compound & symmetry & system & functional & remark & result \\
\hline
indium gallium zinc oxide (ZnInGaO₄) & #160 & point defect Co(Ga), ordered supercell, charge state 0, 2 unpaired spins, 1E+20 defects/cc, isotropic average & HSE06 (partly with r²SCAN force constants) + T-matrix and Boltzmann transport & the same calculation in r2SCAN missed its lab check; leaves out scattering by the defect's spin or reorientation; the real, disordered material conducts heat much less well & κL (300 K, defect mass perturbation only) 25.3 W m-1 K-1; κ_lat at room temperature with the defect modeled as a pure force-constant perturbation 25.0 W m-1 K-1 \\
BH₃-adsorbed α-quartz SiO₂ (0001) surface, 9.7 geminal silanol groups/nm² & - & non-dissociative adsorption, θ = 0.70 nm⁻² & r²SCAN+rVV10 & this method missed its lab check & E(adsorbate/surface) − E(surface) − ½E(B₂H₆) 0.13 eV \\